Calculated properties

r2SCAN+rVV10 predicts that AgCuIn (Imma) (remark: doubtful: it includes the strain energy of another functional's geometry) has an enthalpy of formation of 0.05 eV/atom.
PBEsol predicts that Mg3Cd4SeTe6 (Cm) has an enthalpy of formation of -0.60 eV/atom.
In experiments on Na3Hg (phase not stated), the formation enthalpy is -11.1 kcal/mol. PET-OMat-S (machine-learned potential) predicts that Na3Hg (Fm-3m) has an enthalpy of formation of -0.16 eV/atom.
r2SCAN gives GeWO5 (Amm2) (remark: doubtful: it includes the strain energy of another functional's geometry) an enthalpy of formation of -1.84 eV/atom.
SevenNet-l3i5 (machine-learned potential) gives Hf2Nb2TiC5 (R3m) an enthalpy of formation of -0.81 eV/atom.
PBE gives RuPdNi2Ge4 (Pm) (remark: doubtful: it includes the strain energy of another functional's geometry) an enthalpy of formation of -0.29 eV/atom.
PBEsol+D3 predicts that CdZnAsI (R3m) has an enthalpy of formation of -0.22 eV/atom.
PBEsol predicts that SrLa2P2Cl2 (Cc) has an enthalpy of formation of -1.79 eV/atom.
PBEsol gives Cd2SeTe (P2) an enthalpy of formation of -0.38 eV/atom.
PET-OMat-S (machine-learned potential) gives PdIn2 (Immm) an enthalpy of formation of -0.27 eV/atom.
SevenNet-l3i5 (machine-learned potential) gives FeCoPdCu (Pmmm) (remark: doubtful: it relaxed to a cell whose proportions differ from the given one's by over 8%) an enthalpy of formation of 0.00 eV/atom.
PBE predicts that Y3Ge6N11 (P4bm) (remark: doubtful: it includes the strain energy of another functional's geometry) has an enthalpy of formation of -0.49 eV/atom.